DFT results

crystal  space group  case  theory  remark  result  expt.
RuCo2Si6  Immm  -  PET-OMat-S (machine-learned potential)  -  bulk modulus 170 GPa  -
Rb4TiSe4  P-43m  -  DFT-PBEsol  -  shear modulus (Hill average) 7.56 GPa; Young's modulus (Hill average) 19.47 GPa; elastic constant C11 30.54 GPa; elastic constant C12 7.66 GPa; elastic constant C44 5.69 GPa  -
PdNb2S3Se3  Cm  -1.6% uniaxial strain along [010]  PBE+D3(BJ)  -  density of states within about 0.2 eV of the Fermi level 0.191 states/eV per atom; energy relative to the unstrained cell 2.675 meV/atom; uniaxial stress, positive in tension -2.411 GPa  -
HfGeSi2O8  I-4m2  -  DFT-PBEsol  -  hole mass (harmonic mean over directions) 1.958 m_e  -
NiGe  P213  -  DFT-PBEsol  doubtful: it includes the strain energy of another functional's geometry  energy of formation -0.21 eV/atom  -
AuCuSn2  P-3m1  +3% uniaxial strain along [0001]  LAK  -  density of states within about 0.2 eV of the Fermi level 0.302 states/eV per atom; mean Fermi velocity 11.81 10⁵ m/s  -
Cr3Si-type Ta3Si  -  -  DFT (LDA)  -  density of states within about 0.2 eV of the Fermi level 1.033 states/eV per atom  -
Zr2WMoS8  P3m1  +0.75% uniaxial strain along [1-100]  GFN1-xTB (tight binding)  doubtful: it relaxed to a cell whose proportions differ from the given one's by over 8%  energy relative to the unstrained cell 0.377 meV/atom; uniaxial stress, positive in tension 0.835 GPa  -
diamond-cubic Ge  Fd-3m  -  Tersoff (force field)  -  bulk modulus 76 GPa  bulk modulus 76.8 GPa
Fe2BSb  P2_1  +0.75% biaxial strain in the (001) plane  DFT-PBE  -  lattice constant a 4.108 Å; lattice constant b 5.062 Å; lattice constant c 5.421 Å; density 7.220 g/cm³; mean distance to the nearest neighbour 2.170 Å; shortest distance from Fe to its first shell of neighbours 1.978 Å  -
TlBiOSe  C2/m  -  DFT (r2SCAN)  -  calculated smallest direct gap 0.698 eV  -
RbLiTa2O6  Fm-3m  at 7.5 GPa  AM05  -  mean electron mass 0.38 m_e  -
MoSeTe  P-6m2  +0.75% uniaxial strain along [1-100]  PBE+D3(BJ)  -  mean transverse strain -0.139 %  -
cubic PbTiO3  Pm-3m  -  DFT-PBE  -  hole mass (harmonic mean over directions) 0.449 m_e  -
CdPbBi2  P-4m2  -  DFT-PBE  -  volume 31.4 Å³/atom  -
W4S7Se  P3m1  -1% uniaxial strain along [11-20]  DFT (r2SCAN)  -  hole mass (harmonic mean over directions) 0.876 m_e  -